Simulation summary

[HISS] 4H-carborundum (No. 186), (Sc_{Si} + Sc_{Si}) complex, Si_k–Si_k site pair, M(q = -1) = 1 μ_B, M(q = -2) = 0 μ_B (remark: the pair isn't bound at some charges): ΔQ (-1/-2) = 0.88 amu^½ Å, largest shift in atomic position between the relaxed -1 and -2 charge states = 0.09 angstrom
[HSE06 hybrid DFT] interstitial H near the interface of ZrO2/SiO2 on Si(001), 0.7 Å into the amorphous SiO2 from interface 2, the first interface of SiO2 with ZrO2, bonded to 1 O at charge +1, bonded to 1 Zr at charge -1 (remark: one site in one model; one charge is only metastable; the H stays a proton, with its electrons on the stack's own atoms; this method missed its lab check; includes rebonding): ΔQ (+1/0) = 9.9 amu^½ Å
[HSE06 hybrid DFT] GaN (gallium mononitride), (Li_{Ga} + Zn_{Ga}) complex, net magnetization 1 μB (q = -2), 0 μB (q = -3) (remark: the pair isn't bound at some charges): ΔQ (-2/-3) = 1.76 amu^½ Å, largest shift in atomic position between the relaxed -2 and -3 charge states = 0.16 angstrom
[HSE06 hybrid DFT] near-interfacial O_i defect in an a-HfO2/a-Al2O3 stack, 0.9 Å into the amorphous HfO2 from interface 1, bonded to 1 Hf + 1 O at charge +2, bonded to 2 Al + 1 Hf at charge -2 (remark: one site in one model; includes a wider rearrangement of the stack; not converged with the cell's size; its depth differs with its charge; this method missed its lab check; includes rebonding): ΔQ (0/-2) = 31.3 amu^½ Å
[HSE06 hybrid DFT] V_O defect in the interface region of GeO2 on Ge(110), 4.4 Å from interface 1 in a-GeO2, coordinated by 2 Ge (remark: one site in one model; a metastable level; this method missed its lab check; includes rebonding): ΔQ (+2/+1) = 15.3 amu^½ Å
[r2SCAN meta-GGA] monoclinic HfO2 (P21/c), Lu on Hf's site next to a vacancy of O, on the O site with 3 Hf neighbours at a mean 2.08 Å, net spin 0 μB at charge -1 and 1 μB at charge -2 (remark: the pair isn't bound at some charges; one charge would lose its carrier to a band): ΔQ (-1/-2) = 1.94 amu^½ Å, largest shift in atomic position between the relaxed -1 and -2 charge states = 0.11 angstrom
[HISS] α-aluminum(III) oxide (No. 167), Ta_{Al}, total spin moment of 1 μB in the -3 charge state and 0 μB in the -4 charge state, with a metastable structure in the -4 charge state (remark: one charge is never the lowest (negative U)): ΔQ (-3/-4) = 2.08 amu^½ Å, largest shift in atomic position between the relaxed -3 and -4 charge states = 0.22 angstrom
[HSE06 hybrid DFT] rhombohedral lanthanum aluminium oxide, Fe_{Al}, net magnetization 4 μB (q = +1), 5 μB (q = 0): ΔQ (+1/0) = 2.26 amu^½ Å, largest shift in atomic position between the relaxed +1 and 0 charge states = 0.13 angstrom